Calculations on Mg7 V1 (space group I4/mmm, no. 139) (+1.2% biaxial strain parallel to (110)) with PET-OMat-S (machine-learned potential) (remark: doubtful) yield a strain-induced change in total energy of 0.391 meV/atom and an average in-plane stress (σ$_{xx}$ + σ$_{yy}$)/2 (tensile > 0) of 0.151 GPa.
With PET-OMat-S+D3(BJ) (machine-learned potential), we obtain for Ge1 In1 O7 Si1 Y1 (space group P1, no. 1) (+2% biaxial strain parallel to (001)) a strain-induced change in total energy of 6.099 meV/atom and an average in-plane stress (σ$_{xx}$ + σ$_{yy}$)/2 (tensile > 0) of 3.628 GPa.